LAK on r2SCAN geometries gives an O atom (bonded to 1 In and 3 Zn; 2.78 Å from the defect) at an O vacancy (charge 0; the missing O was bonded to 1 Ga and 2 Zn; nearest metals Zn at 1.6 Å, Ga at 1.6 Å, Zn at 2.1 Å, Zn at 3.3 Å and Ga at 3.3 Å) in amorphous oxide with a metal composition of In:Ga:Zn = 1:1:2 (remark: such values missed their lab check; a learned potential made the glass; includes a lasting rearrangement of the glass) a ¹⁷O NMR quadrupolar coupling parameter C_Q of -3.39 MHz.
r2SCAN on HSE06 geometries predicts that a cobalt dopant on a silicon site (Co_Si) in 3C-CSi (3C polytype, charge 0, spin 1/2, about Cs symmetry, nucleus: Si with 4 C at 1.88 to 1.90 Å, 3.08 Å from the atom with the most spin, mean of 2 alike, the higher in isotropic coupling's size of 2 such) has an atomic spin population (Voronoi partitioning) of 0.003 electrons.
r²SCAN gives the vacancy–aluminum complex (V_Zn–Al_Zn) in zinc-blende SZn [No. 216] (in the lowest-energy configuration along its migration path) (remark: not checked against measurements) a relaxation volume ΔV_rel of the -1 charge state, Fermi energy at the valence band edge of -9.0 Å3 and a ΔV_rel (q = -1, EF = EC) of -18.4 Å3.
r2SCAN on HSE06 geometries predicts that the nitrogen–carbon complex (N_O–C_N) in sinoite (N2OSi2) (charge -1, spin 1/2, about C1 symmetry, nucleus: Si with 4 N at 1.62 to 1.77 Å, 4.38 Å from the atom with the most spin) (remark: the isotropic part lacks core polarization) has an isotropic part of the ²⁹Si hyperfine tensor of -28.1 MHz and an axial component b of the ²⁹Si hyperfine tensor (A∥ = a + 2b) of -2.78 MHz.
HSE06 ΔSCF on r2SCAN+rVV10 geometries gives a Cl atom (in Cl3W; bonded to W; accepting an H bond from O; one of 3 alike) of the adsorbed product of the step O-H* + O-WCl4* → (O)2WCl3* + HCl (earlier: WCl5 binds at O-H and loses Cl as HCl) on hydroxylated α-Al2O3(0001) slab carrying 15.3 bridging OH groups per square nanometer of surface (coverage 0.73 × 10¹⁴ cm⁻²) (remark: its lab check passed, but had no case like this; the product may have lower forms; less sure, as electrons probably drifted into a level that the hole pulls down) a Cl 2p3/2 core ionization energy (relative to the vacuum level of the surface with no adsorbate, calibrated using one experimental peak) of 202.36 eV.
PW6B95-D3(BJ)//ωB97X-D3(BJ) gives an intermediate of the gas-phase ligand exchange MoOCl3 + Al(N(CH3)2)3 → MoO(N(CH3)2)Cl2 + Al(N(CH3)2)2Cl (doublet, with both the old and the new bonds) (remark: not checked against measurements) a relative enthalpy at 298 K (vs. separated reactants) of -193.3 kJ mol⁻¹.
HSE06 on r2SCAN geometries gives an In atom (bonded to 5 O; 2.83 Å from the defect) at an O vacancy (charge +2; the missing O was bonded to 3 In; nearest metals In at 2.4 Å, In at 2.6 Å, In at 2.8 Å, In at 2.8 Å and Ga at 2.9 Å) in a-In-Ga-O (cation ratio In:Ga = 3:1) (remark: such values missed their lab check, which had only other elements; a learned potential made the glass) a QCC C_Q for In-115 of 202 MHz.
r2SCAN ΔSCF on r2SCAN+rVV10 geometries gives a Cl atom (in Cl3Ta; bonded to Ta) of reacted TaCl5 (split into Cl3Ta (on Ta) and 2 × Cl (on Ta)) on Ta(110) (clean surface) (coverage 0.81 × 10¹⁴ cm⁻²) (remark: not checked against measurements; other products may be lower) a ΔEB(Cl 2p3/2) + Φ(adsorbate-free surface), relative to the average over 5 Cl bonded to Ta in gaseous TaCl5 of -2.45 eV, an initial-state part of the Cl 2p3/2 shift (relative to Cl bonded to Ta in gaseous TaCl5, a mean over 5 such atoms, after adding the adsorbate-free surface's work function) of -0.34 eV and a final-state (screening) part of the Cl 2p3/2 shift (relative to Cl bonded to Ta in gaseous TaCl5, a mean over 5 such atoms, after adding the adsorbate-free surface's work function) of -2.11 eV.